the H2S/α-Al2O3(1-102) adsorption system, bare surface (molecularly adsorbed at 0.82 per nm²) was studied in r2SCAN+rVV10 (remark: at best metastable, as a reacted form is lower in r2SCAN+rVV10), where its net charge of the adsorbed species by Bader partitioning equals 0.02 e and its adsorbate-induced shift of the vacuum level equals -0.50 eV.

Within rev-vdW-DF2, MoO2 on Mo(321) with 16.2 preadsorbed Si atoms per nm² (1.11 nm² surface supercell) (remark: the surface itself rearranges) is found to have a net charge of the adsorbed species by Bader analysis of -2.69 e, an adsorbate-induced work function change of -0.09 eV and an upper end of the adsorbate's harmonic vibrational spectrum of 609 cm-1.

HCOOH on unpassivated CoSi2(111), Si-Co-Si trilayer-terminated (molecularly adsorbed at 0.91 per nm²) was studied in r2SCAN+rVV10 (remark: at best metastable, as a reacted form is lower in r2SCAN+rVV10), where its net charge of the adsorbed species by Bader partitioning equals -0.19 e and its work function shift upon adsorption equals -0.94 eV.

CF2 on fluorinated anatase TiO2(101) (5.2 terminal and 5.2 bridging F per nm²) (molecularly adsorbed at 0.86 per nm²) was studied in r2SCAN+rVV10 (remark: at best metastable, as a reacted form is lower in r2SCAN+rVV10), where its net charge of the adsorbed species by Bader partitioning equals 0.15 e and its adsorbate-induced shift of the vacuum level equals -0.64 eV.